Calculations on Mo(PF3)3* on Mo(110) with rev-vdW-DF2 yield a nearest-neighbour distance from adsorbate Mo to surface Mo of 2.55 Å, a nearest surface Mo distance from adsorbate F of 2.44 Å, a nearest surface Mo distance from adsorbate P of 2.29 Å, a maximum Mo-P bond length within the adsorbate of 2.90 Å, a maximum F-P bond length within the adsorbate of 1.70 Å and a Mo–F bond length in the adsorbate of 2.36 Å.